Calculated properties

* HfTaNbN₃ (hafnium tantalum niobium nitride) (I4mm): SevenNet-l3i5 (machine-learned potential) (remark: doubtful: it relaxed to a cell whose proportions differ from the given one's by over 8%) lowest optical phonon at the zone centre (negative if imaginary) 90.70 cm⁻¹
* AgIn intermetallic (P6̄m2), +1.5% uniaxial strain along [11-20]: r²SCAN lowest optical phonon at the zone centre (negative if imaginary) 68.43 cm⁻¹
* Zr₃Ag₃Cd₂ intermetallic (Pmm2): PET-OMat-S (machine-learned potential) lowest optical phonon at the zone centre (negative if imaginary) -55.72 cm⁻¹
* calomel (mercury monochloride), on the lattice of HgBr: rev-vdW-DF2 lowest optical phonon at the zone centre (negative if imaginary) 36.35 cm⁻¹
* C₅MoSi₄ (P3m1): GFN1-xTB (tight binding) lowest optical phonon at the zone centre (negative if imaginary) 81.63 cm⁻¹
* AgBrSeSr (P4/nmm): PET-MAD-S 1.6 (machine-learned potential) lowest optical phonon at the zone centre (negative if imaginary) 24.56 cm⁻¹
* AuPd₂ intermetallic (P3̄m1): GGA-PBEsol lowest optical phonon at the zone centre (negative if imaginary) 69.82 cm⁻¹
* MgPbSSe (R3m): BLYP lowest optical phonon at the zone centre (negative if imaginary) 36.52 cm⁻¹
* Mg₃As₂ (trimagnesium diarsenide) (P3̄m1), on the lattice of Mg3Sb2: PBE+D3 lowest optical phonon at the zone centre (negative if imaginary) -65.04 cm⁻¹
* hexagonal-diamond germanium, +3.6% biaxial strain in the (0001) plane: DFT-LDA lowest optical phonon at the zone centre (negative if imaginary) 54.72 cm⁻¹
* YInN₂ (yttrium indium nitride) (I4₁/amd): GGA-PBE lowest optical phonon at the zone centre (negative if imaginary) 111.5 cm⁻¹
* GaAlTe₃ (gallium aluminum telluride) (Imma): PET-OMat-S (machine-learned potential) lowest optical phonon at the zone centre (negative if imaginary) -144.5 cm⁻¹
* BAlAsBi (P3m1): DFT-LDA lowest optical phonon at the zone centre (negative if imaginary) 51.58 cm⁻¹
* PbZrO3 (Amm2), +1.5% biaxial strain in the (100) plane: PET-MAD-S 1.6 (machine-learned potential) lowest optical phonon at the zone centre (negative if imaginary) -62.23 cm⁻¹
* SrN₂ (strontium pernitride) (I4/mmm): GGA-PBE lowest optical phonon at the zone centre (negative if imaginary) 223.7 cm⁻¹
* C₃HfN₃Zr₅ (Cm): PET-OMAD-S (machine-learned potential) lowest optical phonon at the zone centre (negative if imaginary) 130.0 cm⁻¹
* Al₂CNZr₄ (P3̄m1): PET-OMat-S (machine-learned potential) lowest optical phonon at the zone centre (negative if imaginary) 67.04 cm⁻¹
* Ag₃Cu₃Sn₂ intermetallic (R3m): PET-OMat-S (machine-learned potential) lowest optical phonon at the zone centre (negative if imaginary) 34.44 cm⁻¹
* Cu₂InScO₄ (copper indium scandium oxide) (P3̄m1), on the lattice of Cu2InAlO4: r²SCAN lowest optical phonon at the zone centre (negative if imaginary) 27.12 cm⁻¹
* GeTe, sheet: PW91 lowest optical phonon at the zone centre (negative if imaginary) 66.56 cm⁻¹
* O₈Si₃Zr (P3), on the lattice of TiSi3O8: GGA-PBE lowest optical phonon at the zone centre (negative if imaginary) -72.70 cm⁻¹, mean electronic relative permittivity 2.340, long-wavelength refractive index (mean over directions) 1.530, birefringence (extraordinary less ordinary index) -0.009
* CuPt-ordered Ga2PAs (R3m), +0.75% biaxial strain in the (11-20) plane: GGA-PBEsol lowest optical phonon at the zone centre (negative if imaginary) 68.28 cm⁻¹
* AsGa₃Sb₂ (I4̄m2), +2.4% uniaxial strain along [001]: r²SCAN lowest optical phonon at the zone centre (negative if imaginary) 51.43 cm⁻¹
* ordered EuS₀.₅Te₀.₅ (P4/mmm): CHGNet 0.3.0 (machine-learned potential) lowest optical phonon at the zone centre (negative if imaginary) 31.62 cm⁻¹